Calculated properties

PBEsol run on TlGaCl2F4 (space group #12) finished: E_form = -1.7 eV/atom
r²SCAN+D3(BJ) run on ordered Ga0.75Al0.25P0.75As0.25 (space group #38) finished: E_form = -0.5 eV/atom
HSE06 run on AgCuGa2O4 (space group #187) finished: E_form = -1.4 eV/atom
r2SCAN run on TaPd2Cu (space group #139) finished: E_form = -0.3 eV/atom
PET-MAD-S 1.6 (machine-learned potential) run on In7As2Sb5 (space group #160) finished: E_form = -0.3 eV/atom
RPA@r²SCAN run on Ti5Cr (space group Cmmm) finished: E_form = 0.1 eV/atom
PBEsol run on HfTiS4 (space group Imma) finished: E_form = -1.5 eV/atom
LAK run on ordered CsSbS0.5Se1.5 (space group #1) finished: E_form = -0.8 eV/atom
optB88-vdW run on YSc3InN5 (space group #44) (remark: doubtful: it includes the strain energy of another functional's geometry) finished: E_form = -1.7 eV/atom
PBEsol run on Na2InSbI5Br (space group #1) finished: E_form = -0.9 eV/atom
r2SCAN run on tetragonal scheelite BiVO4 finished: E_form = -2.1 eV/atom
optB88-vdW run on MnFeNi (space group #44) (remark: doubtful: it includes the strain energy of another functional's geometry) finished: E_form = 0.0 eV/atom
HSE06 run on ordered Sn0.5Si0.125Ge0.375 (space group #156) finished: E_form = 0.1 eV/atom
PBEsol run on LaScNi2 (space group #38) finished: E_form = -0.3 eV/atom
HSE06 run on Fe3Zn (space group #221) finished: E_form = 0.0 eV/atom
rVV10 run on Ba2Ag2CoO2Se2 (space group #139) (remark: doubtful: it includes the strain energy of another functional's geometry) finished: E_form = -1.3 eV/atom
HSE06 run on MgTiRuIr (space group #216) finished: E_form = -0.7 eV/atom
r2SCAN run on BaLaCu2Ge2 (space group #99) finished: E_form = -0.5 eV/atom
LDA run on Ti2Si (space group #71) (remark: doubtful: it includes the strain energy of another functional's geometry) finished: E_form = -0.6 eV/atom
r2SCAN run on Zr3In2Ga (space group #123) finished: E_form = -0.5 eV/atom
LAK run on TaNbFe (space group #74) (remark: doubtful: it includes the strain energy of another functional's geometry) finished: E_form = 0.4 eV/atom
HSE06 run on Fr2CsI3Cl6 (space group #12) finished: E_form = -1.2 eV/atom
optPBE-vdW run on TaCu3Al2 (space group #123) finished: E_form = -0.1 eV/atom
HSE06 run on In2S2Te (space group #109) finished: E_form = -0.6 eV/atom